1. wurtzite ZnTe (space group P6_3mc, no. 186), tantalum at the zinc position, 1 in 18: GGA-PBEsol substitution energy 3.66 eV
2. Sr3GaSb3 (space group P2_1/c, no. 14), silicon at the gallium position (site 1 of 2), 1 in 8: MACE-MPA-0 (machine-learned potential) substitution energy 0.91 eV
3. Cu6ZnGa (space group P-6m2, no. 187), lithium at the gallium position, 1 in 6: GGA-PBEsol substitution energy 0.47 eV
4. In3AlN3As (space group Pm, no. 6), phosphorus at the arsenic position, 1 in 4: r²SCAN (remark: doubtful: the cells may differ in a second way, such as a distortion that only some of them made, so their differences needn't come from the stated change) substitution energy -0.44 eV
5. Cs2AcYS4 (space group P2/m, no. 10), arsenic at the sulfur position (next to 2 Ac and 1 Y), 1 in 16: HSE (remark: doubtful: it includes the strain energy of another functional's geometry) substitution energy 3.18 eV
6. PtTeSe4 (space group C2/m, no. 12), arsenic at the selenium position (2-fold site), 1 in 24: HSE06+D3(BJ) (remark: doubtful: it includes the strain energy of another functional's geometry) substitution energy 0.05 eV
7. HfZr2Ti3N6 (space group P2/m, no. 10), boron at the nitrogen position (next to 4 Ti and 2 Zr), 1 in 12: HSE substitution energy 1.77 eV
8. La6AuAg (space group C2/m, no. 12), copper at the silver position, 1 in 4: r²SCAN substitution energy 0.13 eV